DFT results

[PBEsol (partly with r2SCAN force constants) + T-matrix and Boltzmann transport] 4H-carborundum (P6₃mc), Sn(C) center, 4H phase, defect on the C h site, charge state +2, without free-carrier scattering, orientationally averaged (remark: the same calculation in r2SCAN missed its lab check on dopants that give free carriers; the defect's scattering is probably a little low; rough, as its electronic state depends on the k-points; the force constants are rough; sensitive to a small gap between the defect's levels): threshold defect concentration (lowering the lattice thermal conductivity at 300 K by 10%) = 8.3e+17 cm⁻³, threshold defect concentration (lowering the lattice thermal conductivity at 300 K by 50%) = 1.6e+19 cm⁻³